DFT results

an As dangling bond (backed by two Ga and one In) with added H near the interface of Al2O3 on In0.5Ga0.5As(110), 1.0 Å into the In0.5Ga0.5As from interface 2, the lower (110) face of In0.5Ga0.5As against Al2O3
functional: hybrid DFT (HSE06)
remark: one site in one model
M_tot (spin) for charge state 0: 0.00 μ_B

cyclic surface species [C(CH2CH3)(SiH)CHCHCHCH] on the Si termination of CoSi2(111)
functional: rev-vdW-DF2
Bader charge on the adsorbate (net): 0.21 e
work function shift on adsorption at 1 adsorbate per 1.12 nm²: -0.83 eV
ω_max of the adsorbate (harmonic): 3135 cm⁻¹

the gas-phase dissociation WH2Cl4 → WHCl4 + H
functional: r2SCAN-D4//ωB97X-D3(BJ)
remark: not checked against measurements
dissociation energy at 0 K: 2.05 eV

Mo(NtBu)2(NMe2)2 adsorbed on hydroxylated α-Al2O3(0001), with 15.3 bridging OH per nm², molecularly adsorbed at 0.73 per nm²
functional: r2SCAN+rVV10
remark: not checked against measurements
E_ad (negative values indicate attraction to the surface): -1.08 eV

the gas-phase dissociation TeHPh⁺ → TeH + Ph⁺
functional: ωB97M-V//ωB97X-D3(BJ)
remark: not checked against measurements
energy change on dissociation at 0 K: 2.84 eV

amorphous In-Ga-Zn-O (In:Ga:Zn = 2:2:1), O atom (neighbours Ga at 1.86 Å (which has 4 O), Zn at 2.01 Å (4 O), In at 2.11 Å (6 O)), sample 2, generated by quenching, no defect introduced, smeared by 1 eV, energy axis anchored to the peak position measured for ZnO
functional: r2SCAN with a full core hole
remark: such values missed their lab check; a learned potential made the glass
O K-edge XANES onset energy at σ = 0.25 Mb: 531.52 eV
centre of gravity of the oxygen K-edge X-ray absorption spectrum over 528–548 eV: 538.09 eV
O K-edge XANES peak energy (peak 1 of 3): 534.1 eV
energy of the 2nd of 3 maxima in the oxygen K-edge X-ray absorption spectrum: 535.6 eV
energy of the 3rd of 3 peaks in the O K-edge XAS spectrum: 538.9 eV

the aqueous cleavage of the Si-H bond of Si(OSiH3)(SiH3)(OH)-H (a cluster model of silicon with oxygen) by water, 3 further explicit waters, in pure water, associative path
functional: DLPNO-CCSD(T)/CBS//B3LYP-D4 plus ωB97M-V/SMD solvation
remark: this method missed its lab check
ΔG‡ at 25 °C (maximum rise in G from the reactants or any prior minimum): 103.4 kJ mol⁻¹
log10 of the per-bond transition state theory rate in s⁻¹ at 25 °C in pure H2O: -5.3

gas-phase dissociative ionization e⁻ + SiMe3(OMe) → SiMe3 + OCH3⁺ (rearranged) + 2 e⁻
functional: B2GP-PLYP-D3(BJ)//ωB97X-D3(BJ)
remark: not checked against measurements
thermochemical threshold E_th(0 K): 12.20 eV